{"compound": "Ru₅Sn₇", "space_group": "No. 107", "method": "r2SCAN meta-GGA", "μ0M [T]": 0.018, "spin polarization ratio at the Fermi level [%]": -6}
{"compound": "Ba₂Pd₄GeSb₃", "space_group": "No. 115", "method": "r2SCAN meta-GGA", "worst-axis resistivity scaling figure of merit ρ0 × λ [×10⁻¹⁶ Ω m²]": 40.2}
{"compound": "BaHgZnF₆", "space_group": "No. 149", "method": "r2SCAN meta-GGA", "E above hull [meV per atom]": 58, "E_coh [eV atom⁻¹]": 3.78, "ρ_calc [g/cm³]": 5.52, "energy of formation including the spin-orbit interaction [eV atom⁻¹]": -2.747}
{"compound": "Ca₄GeSb", "space_group": "No. 15", "method": "r2SCAN meta-GGA", "formation energy from the elements [eV atom⁻¹]": -0.8}
{"compound": "Zr₂MnRh", "space_group": "No. 123", "method": "r2SCAN meta-GGA", "μ0M [T]": 0.31, "spin polarization ratio at the Fermi level [%]": 7}
{"compound": "Pd3AuSb6Te2", "space_group": "R-3", "method": "r2SCAN meta-GGA", "number of electrons in occupied 5p states per Sb atom": 3.3, "occupied Sb 5p band center relative to the Fermi level [eV]": -3.18, "number of electrons in occupied 5s states per Te atom": 1.9, "occupied Te 5s band center relative to the Fermi level [eV]": -11.99, "number of electrons in occupied 5p states per Te atom": 4.0, "occupied Te 5p band center relative to the Fermi level [eV]": -3.88}
{"compound": "Ra₂Mg₃H₁₀", "space_group": "No. 12", "method": "r2SCAN meta-GGA", "formation energy from the elements [eV atom⁻¹]": -0.4}
{"compound": "La₂In₅Bi₅", "space_group": "No. 12", "method": "r2SCAN+rVV10", "real part of the dielectric constant at a wavelength of 633 nm": -7.8, "ε2 at 633 nm": 26}
{"compound": "CrAu3", "space_group": "Pm-3m", "method": "r2SCAN meta-GGA", "bandgap calculated with spin–orbit coupling (SOC) [eV]": 0.00}
{"compound": "Mg₂Pt₂In", "space_group": "No. 15", "method": "r2SCAN meta-GGA", "worst-axis resistivity scaling figure of merit ρ0 × λ [×10⁻¹⁶ Ω m²]": 26.9}
{"compound": "KCdMnBr₅", "space_group": "No. 15", "method": "r2SCAN+U+rVV10", "energy separation to the next valence band of the same spin [eV]": 0.00}
{"compound": "Ca2AgN", "space_group": "R3m", "method": "r2SCAN meta-GGA", "N_3d(EF) of Ca in states/(eV·Ca atom)": 0.049, "N_4d(EF) of Ag in states/(eV·Ag atom)": 0.010, "N_2p(EF) of N in states/(eV·N atom)": 0.019}
{"compound": "PdCrO₄", "space_group": "No. 109", "method": "r2SCAN meta-GGA", "absorption cross section per particle volume (C_abs/V) for a small sphere immersed in water, 400 to 700 nm [μm²/μm³]": 11, "absorption cross section per particle volume (C_abs/V) for a small sphere immersed in water, 700 to 1350 nm [μm²/μm³]": 4.4}
{"compound": "La₃Cu₂Zn₉", "space_group": "No. 71", "method": "r2SCAN meta-GGA", "C44 [GPa]": 25.4, "C55 [GPa]": 21.9, "C66 [GPa]": 41.8}
{"compound": "Cu2Sb2S5", "space_group": "C2/m", "method": "r2SCAN+rVV10", "unsigned quadrupole coupling constant (QCC) of Sb [MHz]": 266, "maximum antimony nuclear quadrupole resonance (NQR) frequency [MHz]": 79.9}
{"compound": "BaCaMgAu₂", "space_group": "No. 119", "method": "r2SCAN meta-GGA", "G [GPa]": 13.2, "Young's modulus of elasticity [GPa]": 35.8, "Poisson's ratio (μ)": 0.36, "ρ_calc [g/cm³]": 7.05, "incompressibility K [GPa]": 42.3, "universal anisotropy index A^U": 0.52}
{"compound": "CoRu₃", "space_group": "No. 187", "method": "r2SCAN meta-GGA", "μ0M [T]": 0.37, "spin polarization ratio at the Fermi level [%]": -15}
{"compound": "LaMgAgSn₂", "space_group": "No. 119", "method": "r2SCAN meta-GGA", "number of electrons in occupied 5d states per La atom": 2.2, "occupied La 5d band center relative to the Fermi level [eV]": -2.27, "number of electrons in occupied 4f states per La atom": 0.2, "occupied La 4f band center relative to the Fermi level [eV]": -1.37, "number of electrons in occupied 4d states per Ag atom": 9.8, "occupied Ag 4d band center relative to the Fermi level [eV]": -5.40}
{"compound": "Ti₅Zn₄Ga", "space_group": "No. 123", "method": "r2SCAN meta-GGA", "plasma energy [eV]": 4.31, "rms Fermi velocity ⟨v_F²⟩^(1/2) [×10⁵ m/s]": 4.90, "ρ0 × λ [×10⁻¹⁶ Ω m²]": 13.6, "smallest principal plasma frequency [eV]": 2.96, "largest principal value of ωp [eV]": 4.84, "ρ × λ (best axis) [×10⁻¹⁶ Ω m²]": 10.8}
{"compound": "Ce₃PN₅", "space_group": "No. 140", "method": "r2SCAN meta-GGA", "formation energy from the elements [eV atom⁻¹]": -1.5}
{"compound": "Ti₂PdPt", "space_group": "No. 123", "method": "r2SCAN meta-GGA", "maximum sphere-projected spin moment [Bohr magnetons]": 0.64}
{"compound": "Ti₆C₄As", "space_group": "No. 63", "method": "r2SCAN meta-GGA", "number of electrons in occupied 3d states per Ti atom": 2.8, "occupied Ti 3d band center relative to the Fermi level [eV]": -2.80, "number of electrons in occupied 2p states per C atom": 3.4, "occupied C 2p band center relative to the Fermi level [eV]": -3.36, "number of electrons in occupied 4s states per As atom": 1.5, "occupied As 4s band center relative to the Fermi level [eV]": -12.01}
{"compound": "IrO(Se₂O₅)(SeO₃)", "space_group": "No. 9", "method": "r2SCAN+rVV10", "mh* (2° from c*) [m₀]": 2.8, "hole mass along the b-axis [m₀]": 6.3, "mh* (2° from a) [m₀]": 12}
{"compound": "Zr4SiC2S", "space_group": "P-6m2", "method": "r2SCAN meta-GGA", "plasma energy [eV]": 3.46, "rms Fermi velocity ⟨v_F²⟩^(1/2) [×10⁵ m/s]": 4.07, "ρ0 × λ [×10⁻¹⁶ Ω m²]": 18.0, "smallest principal plasma frequency [eV]": 2.31, "largest principal value of ωp [eV]": 3.91, "ρ × λ (best axis) [×10⁻¹⁶ Ω m²]": 14.1}
{"compound": "Rh₂IrAu", "space_group": "No. 123", "method": "r2SCAN meta-GGA", "CIELAB lightness": 90, "CIELAB a*": -2, "colour coordinate b*": 5, "chroma (C*ab)": 5}
{"compound": "KMn(HCO₂)₃", "space_group": "No. 15", "method": "r2SCAN+U", "hole effective mass mh* at 4° from [001] [m₀]": 12, "hole mass along the b-axis [m₀]": 50}
{"compound": "Cr2Pt9In", "space_group": "P4/mmm", "method": "r2SCAN meta-GGA", "DOS(EF) [per eV per atom]": 0.92}
{"compound": "Cs₂Li₃FeO₄", "space_group": "No. 72", "method": "r2SCAN+U", "conduction-band effective mass along b [m₀]": 23}
{"compound": "CaEu2AsCl3", "space_group": "P4/mmm", "method": "HSE06 hybrid DFT", "theoretical Eg (direct) [eV]": 0.88}
{"compound": "BaHfAu₂Ga₂", "space_group": "No. 187", "method": "r2SCAN meta-GGA", "remark": "metallic, and in good metals electrons carry most of the heat", "electronic thermal conductivity from the Wiedemann–Franz law at 300 K [W/m-K]": 13, "ratio of bulk to shear moduli (K/G)": 2.08, "longitudinal wave speed cL [km/s]": 3.61, "transverse acoustic velocity [km/s]": 1.96, "average acoustic velocity [km/s]": 2.18, "characteristic Debye temperature Θ [K]": 229, "lower limit of lattice thermal conductivity [W/m-K]": 0.52}
{"compound": "La2MgGa", "space_group": "P4/mmm", "method": "r2SCAN meta-GGA", "unscreened intraband plasma energy [eV]": 3.12, "minimum unscreened plasma energy over polarizations [eV]": 2.86, "lowest plasmon energy [eV]": 11.70, "plasmonic figure of merit −ε′/ε″ at 633 nm": 0.15, "opaque-surface solar absorptance α_sol [%]": 40, "visible light transmittance of a 10 nm film [%]": 20}
{"compound": "RbNaTl₂Cl₈", "space_group": "No. 82", "method": "r2SCAN+rVV10", "shortest Tl–Cl distance [Å]": 2.46, "shortest Na–Cl distance [Å]": 2.98, "shortest Rb–Cl distance [Å]": 3.18}